When Ta2Nb3VN6 (P3m1) (P3m1 order with 0% unlike pairs) is calculated with BLYP (remark: doubtful: it includes the strain energy of another functional's geometry), the total energy with respect to the P3m1 configuration with 10% unlike-atom pairs is 1.551 meV/atom.